K₃Cu₃P₂ in R3̄m, No. 166 by DFT-r2SCAN => ΔEf -0.42 eV per atom